We ran r²SCAN on HSE06 geometries on a defect pair of a C-on-Si antisite and a vanadium-for-Si substitution in 4H-SiC (4H polytype, charge 0, spin 1/2, on the quasi-cubic site of Si and the quasi-cubic site of Si, about C1 symmetry, nucleus: C with 4 C at 1.62 to 1.67 Å, part of the defect, 3.07 Å from the atom with the most spin) and found that its net spin on the atom (in its Voronoi cell) is 0.019 electrons. When the P-P pair (P_Ge–P_Si) in zinc-blende Si0.5Ge0.5 (an ordered alloy, charge +1, spin 1/2, about C3v symmetry, nucleus: Si with 4 Ge at 2.40 Å, 7.95 Å from the atom with the most spin, mean of 3 alike) is calculated with r²SCAN on HSE06 geometries, the net spin on the atom (in its Voronoi cell) is 0.016 electrons. We ran PBEsol on HSE06 geometries on the Al-Cu pair (Al_Hf–Cu_i) in monoclinic HfO2 (P21/c, monoclinic) (charge +1, spin 1/2, about C1 symmetry, nucleus: Hf with 7 O at 2.07 to 2.22 Å and 1 Cu at 2.69 Å, 2.69 Å from the atom with the most spin) and found that its net spin on the atom (in its Voronoi cell) is -0.004 electrons. We ran r²SCAN on HSE06 geometries on the Au-Ge pair (Au_Si–Ge_Si) in diamond cubic Si (Fd-3m, cubic) (charge +1, spin 1, about Cs symmetry, nucleus: Ge with 3 Si at 2.39 to 2.40 Å and 1 Au at 2.57 Å, part of the defect, 2.57 Å from the atom with the most spin) (remark: the ground state is unsure) and found that its net spin on the atom (in its Voronoi cell) is 0.034 electrons. We ran DD-PBE0 on HSE06 geometries on a Co-for-Hf substitution (Co_Hf) in ordered Hf0.5Zr0.5O2 (Pc, monoclinic) (polar orthorhombic phase, Hf and Zr in alternate (001) planes, charge 0, spin 5/2, about C1 symmetry, nucleus: Zr with 7 O at 2.05 to 2.29 Å, 3.65 Å from the atom with the most spin) (remark: a lower, rearranged state exists) and found that its net spin on the atom (in its Voronoi cell) is 0.008 electrons. We ran DD-PBE0 on HSE06 geometries on the Al-Fe pair (Al_Ga–Fe_Ga) in monoclinic Ga2O3 (charge +1, spin 2, on the Ga site with 6 O at a mean 2.00 Å and the Ga site with 6 O at a mean 2.00 Å, about C1 symmetry, nucleus: Fe with 6 O at 1.86 to 2.18 Å, part of the defect and with the most spin) (remark: the ground state is unsure) and found that its net spin on the atom (in its Voronoi cell) is 3.665 electrons. When a Mn-for-Hf substitution (Mn_Hf) in HfSiO4 (I41/amd, tetragonal) (charge -1, spin 2, about C2v symmetry, nucleus: Si with 4 O at 1.63 to 1.64 Å, 3.62 Å from the atom with the most spin, mean of 2 alike) is calculated with r²SCAN on HSE06 geometries, the net spin on the atom (in its Voronoi cell) is 0.004 electrons. When the Zr-Zr pair (Zr_Y–Zr_Y) in cubic Y2O3 (Ia-3, cubic) (charge -1, spin 1/2, on the Y site with 6 O at a mean 2.28 Å and the Y site with 6 O at a mean 2.28 Å, about C1 symmetry, nucleus: Y with 6 O at 2.25 to 2.36 Å, 3.76 Å from the atom with the most spin) is calculated with DD-PBE0 on HSE06 geometries, the net spin on the atom (in its Voronoi cell) is 0.061 electrons. When a Pt-for-Ga substitution (Pt_Ga) in zinc-blende GaP (F-43m, cubic) (charge +1, spin 1, about Cs symmetry, nucleus: P with 1 Pt at 2.34 Å and 3 Ga at 2.38 to 2.39 Å, 2.34 Å from the atom with the most spin) is calculated with DD-PBE0 on HSE06 geometries (remark: the ground state is unsure), the net spin on the atom (in its Voronoi cell) is 0.264 electrons. When Ru on Zr's site in monoclinic ZrO2 (P21/c) (charge +2, spin 1, about C1 symmetry, nucleus: Ru with 7 O at 1.84 to 2.15 Å, part of the defect and with the most spin) is calculated with DD-PBE0 on HSE06 geometries (remark: the ground state is unsure), the net spin on the atom (in its Voronoi cell) is 1.346 electrons. We ran DFT-HSE06 on the As-vacancy pair (As_Ga–Vac_Ga) in zinc-blende GaAs (F-43m, cubic) (charge 0, spin 1/2, about C1 symmetry, nucleus: Ga with 4 As at 2.43 to 2.52 Å, 2.43 Å from the atom with the most spin) (remark: probably depends on the cell's size) and found that its net spin on the atom (in its Voronoi cell) is 0.017 electrons, its net s spin on the atom (in its PAW sphere) is -0.003 electrons, its net p spin on the atom (in its PAW sphere) is 0.006 electrons and its net d spin on the atom (in its PAW sphere) is 0.008 electrons. When the Ca-Sn pair (Ca_Ga–Sn_Ga) in wurtzite GaN (charge +1, spin 1/2, about C1 symmetry, nucleus: Ga with 4 N at 1.93 to 1.95 Å, 4.65 Å from the atom with the most spin) is calculated with DFT-HSE06, the net spin on the atom (in its Voronoi cell) is 0.004 electrons, the net p spin on the atom (in its PAW sphere) is 0.004 electrons and the net d spin on the atom (in its PAW sphere) is 0.002 electrons.